Computed values

With rMS-RPBEl, we obtain for a (100)-oriented tetragonal YCu₄As₂ surface (P4₂/mnm) (7.3 Å thick film) an E_vac − EF of 4.4 eV.

Calculations on nickel incorporated on the titanium sublattice in HfGa2-type TiAl₂ (site fraction 1/8) with DFT-r2SCAN yield a ΔE_sub of 1.0 eV.

Calculations on a neutral N vacancy (site 4 of 5) in Hf8CN7 (P2/m) (32-atom cell, from the pure elements) with DFT-PBEsol yield an energy of formation of 3.5 eV.

With DFT-r2SCAN, we obtain for a (100)-oriented slab of CoGe₂ (≈7 Å thick, Co → Ir substitution at the outermost Co sites) a density of states N(E) averaged over approximately EF ± 0.2 eV of 0.469 states/eV per atom.

Calculations on zirconium incorporated on the palladium sublattice (site 2 of 3) in tetragonal PdSe (P4₂/m) (site fraction 1/16) with DFT-PBEsol yield a density of states N(E) averaged over approximately EF ± 0.4 eV of 0.254 states/eV per atom.

With rev-vdW-DF2, we obtain for platinum incorporated on the nickel sublattice in tetragonal MnNiN₂ (I4̄2d) (site fraction 1/8) a density of states N(E) averaged over approximately EF ± 0.4 eV of 0.705 states/eV per atom.

With PET-OMat-S (machine-learned potential), we obtain for a neutral germanium-site vacancy in tetragonal Ni₉Al₂Ge (P4/mmm) (48-atom supercell, referenced to the pure elements) an energy of formation of 3.1 eV.

With DFT-r2SCAN, we obtain for a (112̄0)-oriented hexagonal Ba₂AgAuAs₂ surface (P6̄m2) (6.8 Å thick film) a surface energy of 0.8 J m-2.

Calculations on HfMoO4 (Cmmm) with DFT-HSE06 yield a largest atomic spin magnetic moment of 1.826 Bohr magnetons.

Calculations on the (10-11) surface of MgBe2N2 (P-3m1) (11.4 Å film) with PBEsol+D3 (remark: doubtful: it includes the strain energy of another functional's geometry) yield a surface energy of 2.0 J m-2.

Calculations on a neutral In-on-Pb antisite (site 2 of 2) in LiInPb2O6 (R3) (30-atom cell) with DFT-r2SCAN yield a net spin magnetisation per cell of 1 Bohr magnetons and a largest atomic spin magnetic moment of 0.124 Bohr magnetons.

With DFT-r2SCAN, we obtain for a (100) film of PdAg3 (about 12 Å thick ({0001} on the underlying hexagonal axes)) a density of states N(E) averaged over approximately EF ± 0.2 eV of 0.256 states/eV per atom.

With DFT (LDA), we obtain for rhombohedral Sc₃IrO₆ (R3̄) a theoretical largest energy gap near the Fermi level of 1.920 eV and a theoretical electronic gap between occupied and empty levels of 1.920 eV.

With PET-OMat-S (machine-learned potential), we obtain for the (100) surface of Cs2NbCl4I2 (I4/mmm) (15.4 Å film) a surface energy of 0.1 J m-2.

Calculations on Hg substituting for In (site 1 of 2) in Zr5AgIn4 (P4/mmm) (1 in 16) with DFT-PBEsol yield a ΔE_sub of 0.1 eV.

With DFT-PBEsol, we obtain for a (100)-oriented slab of Pt₂AgZn₂ (ca. 7 Å thick, in the ordered crystal's own setting) an E_vac − EF of 4.8 eV.